Simulation summary

We ran harmonic transition-state theory on RPBE//rev-vdW-DF2 on the decomposition of surface-bound N2O to surface-bound NO and N on Rh(111) with 9.9 coadsorbed O atoms per nm² (surface cell area 1.01 nm²) (remark: the layer rearranges into a higher form than its reference, and a lower one may exist; the barrier may be far too high, as the path may not begin at the reactant's lowest pose; the search may have missed a lower arrangement of the layer; the saddle is mainly another motion than the bond's breaking) and found that its lg(k_rev/s⁻¹) at 300 °C, site-normalised, unit coverages is 6.6.
When the reaction Ru(C6H6)(chd)* → Ru(cyclo[CCHCHCHCHCH])(chd)* + H* on Ru(0001) precovered with 1.3 C6H6 per nm² (1.59 nm² cell, chd: 1,3-cyclohexadiene) is calculated with harmonic transition-state theory on r²SCAN+rVV10//rev-vdW-DF2 (remark: the same calculation in rev-vdW-DF2 missed its lab check on clean surfaces' barriers; an adsorbate's ring lies on the surface, and has nearly left its metal; the barrier may be too high, as the path starts above the reactants' lowest state), the lg(k_rev/s⁻¹) at 300 °C, site-normalised, unit coverages is -15.1.
We ran harmonic transition-state theory on r²SCAN+rVV10//rev-vdW-DF2 on the reaction Ir(MeCp)(cod)* → Ir(cyclo[C(CH2)CHCHCHCH])(cod)* + H* on Ir(100) (cod: 1,5-cyclooctadiene) (remark: the same calculation in rev-vdW-DF2 missed its lab check on barriers; an adsorbate's ring lies on the surface, and has nearly left its metal) and found that its lg(k_rev/s⁻¹) at 300 °C, site-normalised, unit coverages is -26.3.
When the splitting of surface-bound NH3 into surface-bound NH2 and H on the Al/Ni-terminated (110) face of NiAl already carrying 6.4 NH adsorbates per square nanometer (surface cell area 0.94 nm²) is calculated with harmonic transition-state theory on optB88-vdW//rev-vdW-DF2 (remark: the same calculation in rev-vdW-DF2 missed its lab check on clean surfaces' barriers), the lg(k_rev/s⁻¹) at 300 °C, site-normalised, unit coverages is 4.2 and the log10 of the reactive sticking probability at 300 °C, assuming no blocking by the layer is -4.7.
We ran harmonic transition-state theory on RPBE//rev-vdW-DF2 on the reaction SiI4* → SiI3* + I* on Co/Si-terminated CoSi2(110) and found that its lg(k_rev/s⁻¹) at 300 °C, site-normalised, unit coverages is 0.4 and its log₁₀ of the surface reaction probability per collision from the gas phase at 300 °C is -6.4.
When N2O* dissociation to NO* and N* on the Mo(110) surface at a Cp precoverage of 2.3 nm⁻² (surface cell area 1.75 nm²) is calculated with harmonic transition-state theory on r²SCAN+rVV10//rev-vdW-DF2 (remark: the same calculation in rev-vdW-DF2 missed its lab check on clean surfaces' barriers), the lg(k_rev/s⁻¹) at 300 °C, site-normalised, unit coverages is -10.4 and the log10 of the reactive sticking probability at 300 °C, assuming no blocking by the layer is 0.0.
When Si2H6* → 2 SiH3* on Si-terminated C54 TiSi2(111) with 1.7 C6H6/nm² preadsorbed (surface cell area 1.82 nm²) is calculated with harmonic transition-state theory on rev-vdW-DF2 (remark: this method missed its lab check on clean surfaces' barriers; the saddle is mainly another motion than the bond's breaking; further bonds break past the saddle), the lg(k_rev/s⁻¹) at 300 °C, site-normalised, unit coverages is 9.3 and the log10 of the reactive sticking probability at 300 °C, assuming no blocking by the layer is 0.0.